Compound & Space group & Method & Remark & Mean electron effective mass [electron masses] \\
\hline
Pb$_{2}$RbCsCl$_{6}$ & Pmn2$_{1}$ & rMS-RPBEl & doubtful: it relaxed to a cell whose proportions differ from the given one's by over 8% & 1.00 \\
Zn$_{6}$S$_{3}$Te$_{2}$Se & C2 & PBEsol & - & 0.13 \\
ThCaBr$_{6}$ & C2/m & r²SCAN+D4 & doubtful & 8.05 \\
CsTl2BiF6 & R3 & r²SCAN+rVV10 & - & 0.94 \\
PtScP & F-43m & WC & doubtful: the gap is so narrow that the bands may be inverted & 0.05 \\
Cs4ZnP2 & R-3m, no. 166 & PBEsol & - & 0.29 \\
Ga$_{2}$RaH$_{6}$ & R3m & N12 & - & 0.65 \\
SrSeS & Cmcm & GLLB-SC & - & 0.54 \\
ordered Rb$_{0.5}$Li$_{0.5}$I & Cmcm & r2SCAN & - & 0.34 \\
Zr$_{2}$HfS$_{3}$Se$_{3}$ & P3m1 & PBEsol+SOC & - & 0.55 \\
SnCdPb$_{2}$Te$_{4}$ & R-3m & r2SCAN & - & 0.13 \\
RbAg$_{2}$PS$_{4}$ & I-42m & PBEsol & - & 0.23 \\
PtHfSi & F-43m & LDA & - & 1.10 \\
Al$_{2}$GaP$_{2}$Sb & I-4m2 & SCAN & - & 0.37 \\
AlIrTaLi & F-43m & LDA (VWN) & - & 0.32 \\
PbSn$_{2}$Ge$_{3}$Te$_{6}$ & P1 & PBEsol & doubtful: the gap is so narrow that the bands may be inverted & 0.14 \\
Na2GeMoN4 & I-4 & r²SCAN+D3(BJ)-ATM & - & 0.68 \\
AsSeBr & P2$_{1}$/m & rVV10 & - & 0.22 \\
GaCuMg$_{2}$Se$_{4}$ & I-42m & LDA & - & 0.11 \\
GaAl$_{2}$In$_{2}$P$_{4}$As & Imm2 & PBEsol & doubtful & 0.38 \\
In$_{2}$LiNaTe$_{4}$ & I-4 & r²SCAN+D3(BJ) & - & 0.25 \\
PtTl$_{2}$Br$_{5}$F & I4mm & r2SCAN & - & 0.58 \\
MoNa$_{2}$F$_{5}$ & P4/mmm & TASK & not the ground state; doubtful & 0.77 \\
PbTl$_{2}$HgCl$_{4}$ & C2/m & HSE06 & - & 0.41 \\